Within GGA-PBEsol, alpha-magnesium sulphate (-1.5% strain applied along the [010] axis) is found to have an electron effective mass of 0.50 m₀. Within GGA-PBE, Pb2TiSnO6 (I4mm) (+0.5% biaxial strain in the (001) plane) is found to have an electron effective mass of 0.73 m₀. PbSi2N4 (Cc) was studied in GGA-PBE, where its electron effective mass equals 0.23 m₀. Ba2ZrTiO6 (Fm-3m) (+0.5% uniaxial strain along [110]) was studied in GGA-PBEsol, where its electron effective mass equals 0.59 m₀. Within GGA-PBE, ordered Mg0.75Zn0.25O (R-3m) (under biaxial strain of -1% in the (0001) plane) is found to have an electron effective mass of 0.34 m₀. Within r²SCAN, TaPO5 (C2/c) (in the VPO5 lattice) is found to have an electron effective mass of 0.90 m₀. Within PBE+D3(BJ)-ATM, rutile germanium oxide (under biaxial strain of -0.5% in the (001) plane) is found to have an electron effective mass of 0.22 m₀. Within optB88-vdW, wurtzite MgTe (P63mc) (-0.75% biaxial strain in the (0001) plane) is found to have an electron effective mass of 0.18 m₀. Within GGA-PBEsol, cubic perovskite calcium titanium oxide is found to have an electron effective mass of 0.53 m₀. LiInPI (R3m) was studied in optB88-vdW, where its electron effective mass equals 0.42 m₀. Within GGA-PBEsol, InGa5N6 (Cm) is found to have an electron effective mass of 0.14 m₀. Within SCAN, a sheet of Bi2S3 (-1% biaxial strain in its plane) is found to have an electron effective mass of 0.30 m₀. Within GGA-PBEsol, Ba4Y2ScAlSe10 (Cm) is found to have an electron effective mass of 0.43 m₀. Within GGA-PBEsol, ordered ZrS1.5Se0.5 (P3m1) is found to have an electron effective mass of 0.53 m₀. Sc2GeHfO7 (Cm) was studied in r²SCAN, where its electron effective mass equals 1.75 m₀. monoclinic hafnium dioxide (P21/c) (+1.6% strain applied along the [010] axis) was studied in GGA-PBE, where its electron effective mass equals 1.27 m₀.